{"formula": "gas-phase dissociative ionization e⁻ + ZnCl2(OMe2) → ZnCl2⁺ + Me2O + 2 e⁻", "xc": "r²SCAN-D4//ωB97X-D3(BJ)", "remark": "not checked against measurements", "thermochemical threshold at 0 K [eV]": 11.98}
{"formula": "gas-phase ion-pair formation e⁻ + GaH2(NMe3) → GaH2⁻ + NMe3⁺ + e⁻", "xc": "CCSD(T)//ωB97X-D3(BJ)", "remark": "not checked against measurements", "thermochemical threshold at 0 K [eV]": 7.64}
{"formula": "the gas-phase dissociative ionization e⁻ + C2H5Cl → C2H5⁺ + Cl + 2 e⁻", "case": "parent molecule: chloroethane", "xc": "ωB97M-V//ωB97X-D3(BJ)", "thermochemical threshold at 0 K [eV]": 11.60}
{"formula": "gas-phase DEA reaction GeH₂(CF₃) + e⁻ → GeH(CF₃)⁻ + H", "xc": "CCSD(T)//ωB97X-D3(BJ)", "remark": "not checked against measurements", "thermochemical threshold at 0 K [eV]": 0.58}
{"formula": "gas-phase dissociative electron attachment e⁻ + SiMe2Br → SiMe2⁻ + Br", "xc": "CCSD(T)//ωB97X-D3(BJ)", "remark": "not checked against measurements", "thermochemical threshold at 0 K [eV]": 2.57}
{"formula": "the gas-phase dissociative ionization e⁻ + IrOBr2 → IrBr2⁺ + O + 2 e⁻", "xc": "PBE0-D3(BJ)//ωB97X-D3(BJ)", "remark": "not checked against measurements; a ground state's spin is unsure", "thermochemical threshold at 0 K [eV]": 13.71}
{"formula": "reaction SnH₂I₂(g) + e⁻ → SnHI₂⁺(g) + H⁻(g) + e⁻", "xc": "PBE0-D3(BJ)//ωB97X-D3(BJ)", "remark": "not checked against measurements", "thermochemical threshold at 0 K [eV]": 9.78}
{"formula": "gas-phase ion-pair formation e⁻ + GeH(vinyl) → GeH⁺ + C2H3⁻ + e⁻", "xc": "B2GP-PLYP-D3(BJ)//ωB97X-D3(BJ)", "remark": "not checked against measurements", "thermochemical threshold at 0 K [eV]": 10.33}
{"formula": "the gas-phase dissociative ionization e⁻ + V(NMe2) → V⁺ + NMe2 + 2 e⁻", "xc": "CCSD(T)//ωB97X-D3(BJ)", "remark": "not checked against measurements", "thermochemical threshold at 0 K [eV]": 9.84}
{"formula": "the gas-phase dissociative electron attachment e⁻ + IrBr → Ir⁻ + Br", "xc": "CCSD(T)//ωB97X-D3(BJ)", "remark": "not checked against measurements", "thermochemical threshold at 0 K [eV]": 1.33}
{"formula": "the gas-phase dissociative ionization e⁻ + NbOCl2 → NbCl2 + O⁺ + 2 e⁻", "xc": "r²SCAN-D4//ωB97X-D3(BJ)", "remark": "not checked against measurements", "thermochemical threshold at 0 K [eV]": 21.14}
{"formula": "gas-phase dissociative ionization e⁻ + Ru(CO)4(CNMe) → Ru(CO)3(CNMe)⁺ + CO + 2 e⁻", "case": "CNMe: methyl isocyanide", "xc": "PBE0-D3(BJ)//ωB97X-D3(BJ)", "remark": "not checked against measurements", "thermochemical threshold at 0 K [eV]": 8.11}
{"formula": "electron-capture-induced dissociation of vapor-phase Al(NH₂) into NH₂ and Al⁻", "xc": "PBE0-D3(BJ)//ωB97X-D3(BJ)", "remark": "not checked against measurements", "thermochemical threshold at 0 K [eV]": 3.70}
{"formula": "electron-induced loss of a singly charged fluorine cation from gas-phase IF₆ leaving neutral IF₅ and 2 free electrons", "xc": "PBE0-D3(BJ)//ωB97X-D3(BJ)", "remark": "not checked against measurements", "thermochemical threshold at 0 K [eV]": 18.57}
{"formula": "dissociative electron attachment to gas-phase WFCl yielding F⁻ and WCl", "xc": "CCSD(T)//ωB97X-D3(BJ)", "remark": "not checked against measurements; includes a large, rough spin-orbit shift; a ground state's spin is unsure", "thermochemical threshold at 0 K [eV]": 2.68}
{"formula": "reaction H₂NCH₂CH₂NH₂(g) + e⁻ → NH₂CHCH₂NH₂⁺(g) + H⁻(g) + e⁻", "case": "parent molecule: ethylenediamine", "xc": "B2GP-PLYP-D3(BJ)//ωB97X-D3(BJ)", "remark": "not checked against measurements", "thermochemical threshold at 0 K [eV]": 8.63}